We ran r2SCAN on La5AlSi2O13 (space group Pm) and found that its nearest-neighbour bond length d(Si–O) is 1.62 Å, its nearest-neighbour bond length d(Al–O) is 1.74 Å and its nearest-neighbour bond length d(La–O) is 2.31 Å.